Computed values

- CuFe2InSe4 (space group I-42m, #121): r2SCAN meta-GGA magnetization M 0.00 Bohr magnetons per atom
- HgIn4Br5 (space group P4/m, #83): r2SCAN+rVV10 magnetization M 0.00 Bohr magnetons per atom
- Ba4PtBi2 (space group I-42d): r2SCAN+rVV10 magnetization M 0.00 Bohr magnetons per atom
- TiNb2O6 (space group P321, #150): r2SCAN meta-GGA magnetization M 0.22 Bohr magnetons per atom
- Mn2Si (space group P4/nmm): r2SCAN meta-GGA magnetization M 0.00 Bohr magnetons per atom
- InRhS3 (space group I41/amd, #141): r2SCAN meta-GGA magnetization M 0.00 Bohr magnetons per atom
- Zr4Ni4GaGe2P (space group I-42m, #121): r2SCAN meta-GGA magnetization M 0.00 Bohr magnetons per atom
- NiAs-type NbS: r2SCAN meta-GGA magnetization M 0.00 Bohr magnetons per atom
- BaRu2Ge2 (space group I4/mmm, #139): DFT (PBEsol) magnetization M 0.00 Bohr magnetons per atom
- Na2SrN6 (space group Immm): r2SCAN meta-GGA (remark: the magnetic order is undecided) magnetization M 0.08 Bohr magnetons per atom
- NbVO4 (space group I41md): r2SCAN meta-GGA magnetization M 0.33 Bohr magnetons per atom
- PtSiS (space group Pca21, #29): r2SCAN+rVV10 magnetization M 0.00 Bohr magnetons per atom
- CrS (space group Cccm): r2SCAN meta-GGA magnetization M 0.00 Bohr magnetons per atom
- ZnSnN2 (space group Pmc21, #26): HSE06 hybrid DFT magnetization M 0.00 Bohr magnetons per atom
- BAsO3 (space group P212121): HSE06+D3 magnetization M 0.00 Bohr magnetons per atom
- MgPdCu2AgBi (space group Cm, #8): r2SCAN meta-GGA magnetization M 0.00 Bohr magnetons per atom